Computed values

an O vacancy with Mg in place of Hf beside it near the interface of amorphous HfO2 on amorphous SiO2, 0.3 Å into the amorphous HfO2 from interface 1 by TASK (remark: one site in one model; a metastable level in HSE06; the same calculation in HSE06 missed its lab check) => -1/-2 trap level above the valence band edge of amorphous HfO2 3.35 eV
tetragonal P42/nmc Hf0.5Zr0.5O2 with Sn substituting 6.25% of the cations, polar-phase (111) in-plane lattice, ε∥ = +2%, this phase in its lowest-energy epitaxial orientation, single quasirandom Hf15Zr15Sn2O64 supercell by LDA (remark: the same calculation in r2SCAN+rVV10 missed its lab check; the tetragonal cell is distorted, and is tetragonal only on average) => mean static dielectric constant at fixed strain 36.7, strain-clamped static relative permittivity normal to the film, c axis at about 55° to the normal 26.4, lowest principal static dielectric constant at constant strain 18.6, middle eigenvalue of the static dielectric tensor at fixed strain 32.3, highest principal static k value at fixed strain 59.2
amorphous oxide of In and Zn in the atomic ratio 1:3, O atom (of a hydroxyl; neighbours Zn at 1.99 Å (which has 4 O), In at 2.22 Å (4 O), Zn at 2.42 Å (5 O); H at 0.978 Å; 0.98 Å from the defect) at interstitial H (charge -1; as a hydroxyl; nearest metals Zn at 2.5 Å, In at 2.5 Å, Zn at 2.6 Å, In at 2.7 Å and Zn at 2.7 Å) by HSE06 ΔSCF on r2SCAN geometries (remark: a learned potential made the glass; it may ionize in a larger cell; metals trap two of the electrons, and in HSE06 such forms are almost never as stable as charge +1; without the cell's charged background, about 0.2 eV higher per unit of positive charge) => O 1s XPS binding energy shift vs. the mean over O atoms in the defect-free film 0.30 eV
gaseous Mg(tBu)2, name: bis(tert-butyl)magnesium by binary-encounter-Bethe (BEB) theory on G0W0 levels//ωB97X-D3(BJ) (remark: not checked against measurements) => Maxwell-averaged electron ionisation rate coefficient ⟨σv⟩ at Te = 2 eV 1.2e-15 m³/s, Maxwell-averaged electron ionisation rate coefficient ⟨σv⟩ at Te = 3 eV 7.8e-15 m³/s, Maxwell-averaged electron ionisation rate coefficient ⟨σv⟩ at Te = 5 eV 4.4e-14 m³/s, Maxwell-averaged electron ionisation rate coefficient ⟨σv⟩ at Te = 10 eV 2.1e-13 m³/s
GaSb:S (F-43m, N_S = 5.5×10²⁰ cm⁻³, 3.12% of Sb sites), periodic dopants (q = 0), undoped r2SCAN+rVV10 cell by r2SCAN (remark: the same calculation in HSE06 missed its lab check) => relative shift in the optical (conductivity) effective mass caused by the spin–orbit interaction (undoped host, rigid-band model, matched electron concentration) 1 %
Si(100)-(2×1), with one NH2 and one H on each dimer, and every NH2 on the same side of the row, O atom (in CO2; bonded to C, and to Si of the surface) of reacted CO2 (inserted into a surface Si-Si bond), coverage 0.85 per nm² by r2SCAN on r2SCAN+rVV10 geometries (remark: other products may be lower) => ground-state Bader charge of O -1.41 e, Bader charge on core-ionised O, counting the hole's positive charge -0.83 e, adsorbate's uptake of Bader electrons in response to core ionisation (overstates the charge transfer) 0.36
N-Si2Ga dangling bond near the polar Al0.25Ga0.75N/Si3N4 interfaces, 1.3 Å into the amorphous Si3N4 from interface 1, the metal face, (0001), of Al0.25Ga0.75N against Si3N4, Fermi level at the VBM of Al0.25Ga0.75N, against H2 molecules by HISS (remark: one site in one model; the carrier is trapped on other atoms nearby; not checked against measurements) => formation energy in charge state 0, referenced to the H-passivated site 2.28 eV
gas-phase dissociation MnEt(CO)5 → MnEt(CO)4 + CO by PBE0-D3(BJ)//ωB97X-D3(BJ) (remark: not checked against measurements) => dissociation energy at 0 K 1.05 eV
(0001)-oriented wurtzite AlN between shorted (111)-oriented platinum electrodes, 8 cation planes thick, fcc Pt strained to fit the film, single domain, with 1/3 O added for each outermost cation at its top interface, at the bottom electrode by TASK on r2SCAN+rVV10 geometries (remark: the same calculation in r2SCAN+rVV10 missed its lab check; an electrode reconstructed; an interface reacted; includes any change in the interface's bonding) => ΔφBn on switching P from pointing toward the electrode to pointing away from it -0.03 eV
otherwise clean Si0.5Ge0.5(001)-2×1, strained to the lattice of Si (−2.0%), reaction SnH2* → SnH* + H* (decomposition of an adsorbed fragment; the group's H moves to a surface Si atom that is two bonds from its site) bridging the two atoms of one dimer (Si and Si), 2.36 nm² cell by HSE06-D3(BJ)//r2SCAN+rVV10 (remark: not checked against measurements; one random arrangement of the alloy) => E_rxn -0.59 eV
amorphous In-Ga-Zn oxide (In:Ga:Zn = 1:3:2), O atom (bonded to 1 In, 1 Ga and 1 Zn; 2.73 Å from the defect) at an O vacancy with one H 2.1 Å away (charge -1; as H on metal; the missing O was bonded to 1 In, 1 Ga and 1 Zn; the metals nearest to the vacant site are Zn at 1.5 Å, Ga at 1.6 Å, In at 2.4 Å, Ga at 3.1 Å and Zn at 3.3 Å) by r2SCAN (remark: such values missed their lab check; a learned potential made the glass; the structure isn't a minimum in HSE06; metals trap two of the electrons, and in HSE06 such forms are almost never as stable as charge +1) => ¹⁷O quadrupole coupling constant (C_Q) 4.00 MHz, quadrupole asymmetry parameter η 0.68
rutile SnO2 (#136), complex formed by gallium replacing tin and antimony replacing tin, Q = +1, S = 1/2, point group ~Cs by r2SCAN on HSE06 geometries => integrated spin density summed over all Ga sites -0.01 electrons, integrated spin density summed over all O sites 1.03 electrons, integrated spin density summed over all Sb sites 0.00 electrons, integrated spin density summed over all Sn sites -0.02 electrons